First-principles data

Calculations on CdTe [P6422] with r2SCAN+rVV10 yield a lattice thermal conductivity in its best direction at 300 K by the Boltzmann equation in r2SCAN of 1.38 W/(m K).

Calculations on CuHg₂GaTe₄ [I4̄] (temperature: 300) with r2SCAN+rVV10 (remark: without scattering by electrons) yield a lattice thermal conductivity in its best direction at 300 K by the Boltzmann equation in r2SCAN of 1.29 W/(m K), a mean lattice thermal conductivity with one isotope of each element at 300 K by the Boltzmann equation in r2SCAN of 1.29 W/(m K), a lattice thermal conductivity along a at 300 K by the Boltzmann equation in r2SCAN of 1.28 W/(m K), a lattice thermal conductivity along b at 300 K by the Boltzmann equation in r2SCAN of 1.28 W/(m K) and a lattice thermal conductivity along c at 300 K by the Boltzmann equation in r2SCAN of 1.29 W/(m K).